Calculated properties

With r²SCAN shifted to the HSE06 gap, we obtain for Nb2Ir2SnGe [Pm] a calculated onset above band gap of 0.59 eV, an onset of direct absorption at 10 per μm of 2.17 eV, a direct absorption at 589 nm of 7.9 per μm and an efficiency of an ideal solar cell 0.5 μm thick by direct absorption of 17.3 %.
Calculations on UCuGa [P63/mmc] with r2SCAN yield a mean Bader charge (U) of 0.90 e, a mean Bader charge (Cu) of -0.48 e and a mean Bader charge (Ga) of -0.42 e.
Calculations on CsTlCdBr4 [P21/m] with HSE06 yield a calculated band gap of 4.40 eV.
Calculations on the 193Ir Mössbauer spectrum of Y2Rh4IrB4 [Fmmm] with r2SCAN yield an isomer shift against Ir metal (Ir) of 0.68 mm/s.
With r²SCAN+rVV10, we obtain for BaPb4Cl10 [R-3m] a hole mass (in the ab plane) of 1.6 m_e.
Calculations on Nd2CoMnO6 [P21/c] with r²SCAN+U yield a field gradient Vzz (Co) of 10.6 ×10²¹ V/m², a field gradient's asymmetry (Co) of 0.20, a quadrupole coupling size (Co) of 108 MHz, a highest NQR line (Co) of 23.0 MHz, a field gradient Vzz (Mn) of 0.60 ×10²¹ V/m² and a field gradient's asymmetry (Mn) of 0.61.
With r2SCAN, we obtain for Pb5HfTi4O15 [Cm] a nearest neighbours (Ti–O) of 1.74 Å, a nearest neighbours (Hf–O) of 1.93 Å and a nearest neighbours (Pb–O) of 2.46 Å.
Calculations on TiCuGaAl [Pmmm] with r2SCAN yield a quadrupole coupling size (Cu) of 17.3 MHz, a highest NQR line (Cu) of 8.78 MHz, a field gradient Vzz (Ga) of 7.32 ×10²¹ V/m², a field gradient's asymmetry (Ga) of 0.03, a quadrupole coupling size (Ga) of 30.3 MHz and a highest NQR line (Ga) of 15.1 MHz.
Calculations on AuSi [Cmcm] with r2SCAN yield a shear modulus of 29.4 GPa, a Young's modulus of 76.5 GPa, a Poisson ratio of 0.30, a density of 8.49 g/cm³, a hydrostatic bulk modulus of 29.6 GPa and a universal anisotropy index of 7.9.
With r2SCAN, we obtain for Na3MnCr2Se6 [C2/m] a site moments (Mn) of 3.97 μB and a site moments (Cr) of 2.97 μB.
With r2SCAN, we obtain for K2Be2Si3O9 [P21/c] a hole mass (along b) of 9.0 m_e, a hole mass (at 8° from [10−1]) of 12 m_e and a hole mass (at 2° from [101]) of 16 m_e.
With r2SCAN, we obtain for Sr2CaPd7Pt2 [R-3m] a magnetisation of 0.046 T and a spin polarisation at Fermi level of 18 %.
Calculations on Sn3SeS2 [P-3m1] with r²SCAN+rVV10 yield a sunlight absorbed by an opaque piece of 45 %, a daylight through a 10 nm film of 12 %, a width of hyperbolic range of 0.00 eV and a mean interband ε2 from 800 to 2500 nm of 19.
With r2SCAN, we obtain for Cm4Rh3Cu [Pmm2] a states at the Fermi level of 0.58 per eV per atom.
With r²SCAN shifted to the HSE06 gap, we obtain for SrCu4TiO(PO4)4 [P4212] a refractive index at 589 nm (across c) of 1.80 and a refractive index at 589 nm (along c) of 1.81.
With r2SCAN, we obtain for ordered Sr0.5Ca0.5Sn2 [F-43m] an interband ε2 (3 eV) of 10 and an interband ε2 (5 eV) of 5.0.
With r2SCAN, we obtain for Na2Cu(AsO4)(CO3) [P21/m] a largest spin moment within a sphere of 0.97 μB.
With HSE06, we obtain for SrSn(PO4)2 [P-3] a calculated least direct gap of 6.15 eV, a calculated band gap with spin-orbit coupling of 5.86 eV and a calculated least direct gap with spin-orbit coupling of 6.14 eV. As measured, SrSn(PO4)2 (phase not stated) has an optical gap of 3.76 eV (UV absorption edge, UV-Vis absorption).
Calculations on Na2CeNdSe4 [P2/m] with r²SCAN+rVV10 yield an electron density of states mass of 0.82 m_e, an effective density of conduction states at 300 K of 1.9e+19 per cm³, a distance to the next conduction band of its spin of 0.00 eV, a distance to the conduction bottom of the other spin of 0.08 eV, a hole density of states mass of 16 m_e and an effective density of valence states at 300 K of 1.6e+21 per cm³.
With r2SCAN, we obtain for the 119Sn Mössbauer spectrum of Sc4SnSbN2 [P-6m2] an isomer shift against CaSnO3 or SnO2 (Sn) of 2.13 mm/s, a quadrupole splitting (Sn) of 2.78 mm/s, a field gradient Vzz (Sn) of -33.6 ×10²¹ V/m² and a field gradient's asymmetry (Sn) of 0.00.
Calculations on SnS2 [Ibam] with r²SCAN+rVV10 yield a nearest neighbours (Sn–S) of 2.42 Å.
With r2SCAN, we obtain for Sc7GaS5 [Cmcm] a plasma frequency of 2.52 eV, a rms Fermi velocity of 2.83 ×10⁵ m/s, a resistivity times mean free path of 23.5 ×10⁻¹⁶ Ω m², a lowest plasma frequency of 1.99 eV, a highest plasma frequency of 2.80 eV and a resistivity times mean free path along best axis of 19.5 ×10⁻¹⁶ Ω m².
Calculations on AcHTe [P-6m2] with r²SCAN+rVV10 yield a formation energy of -1.51 eV/atom.
Calculations on Cu2SnP [Pmmn] with r2SCAN yield an interband ε2 (3 eV) of 9.6 and an interband ε2 (5 eV) of 7.2.
With r2SCAN, we obtain for ScZr2Ni2 [C2/m] a resistivity times mean free path along worst axis of 36.0 ×10⁻¹⁶ Ω m².
Calculations on Cu2GaS3 [Imm2] with r2SCAN (remark: metallic, and in good metals electrons carry most of the heat) yield a bulk over shear modulus of 2.68, a longitudinal sound speed of 5.37 km/s, a transverse sound speed of 2.68 km/s, a mean sound speed of 3.01 km/s, a Debye temperature of 341 K and a minimum lattice thermal conductivity of 0.86 W/(m K).
With r2SCAN, we obtain for Ba6Ag2P [P21/c] a mean Bader basin volume (Ba) of 44.9 Å³, a mean Bader basin volume (Ag) of 59.4 Å³ and a mean Bader basin volume (P) of 42.0 Å³.
With r2SCAN, we obtain for VMo15 [Cmmm] a unscreened plasma energy of free electrons of 7.97 eV, a least unscreened plasma energy over polarisations of 7.80 eV, a lowest plasmon of 11.17 eV, a sunlight absorbed by an opaque piece of 34 %, a daylight through a 10 nm film of 14 % and a width of hyperbolic range of 0.00 eV.
With r2SCAN, we obtain for ordered CoSb0.25As0.75 [Pm] an electrons per atom (filled shells, Co 3d) of 8.0, a band centre from the Fermi level (filled shells, Co 3d) of -1.96 eV, an electrons per atom (filled shells, Sb 5s) of 1.6, a band centre from the Fermi level (filled shells, Sb 5s) of -10.19 eV, an electrons per atom (filled shells, Sb 5p) of 3.3 and a band centre from the Fermi level (filled shells, Sb 5p) of -4.28 eV.
Calculations on BaV2O4(SeO3)2·H2O [P21/c] with r2SCAN yield a hole mass (normal to the ab plane) of 6.8 m_e, a hole mass (along b) of 8.7 m_e and a hole mass (along a) of 44 m_e.
With HSE06, we obtain for Ba3ZnP3 [Cmce] a sizes of the largest moments within atomic spheres (P) of 0.19 μB.
Calculations on Ba3SnTeS4 [Cmcm] with r²SCAN+rVV10 yield an electrons per atom (filled shells, Ba 5p) of 6.0, a band centre from the valence band top (filled shells, Ba 5p) of -12.55 eV, an electrons per atom (filled shells, Sn 5s) of 1.1, a band centre from the valence band top (filled shells, Sn 5s) of -9.02 eV, an electrons per atom (filled shells, Sn 5p) of 2.1 and an electrons per atom (filled shells, Te 5s) of 1.9.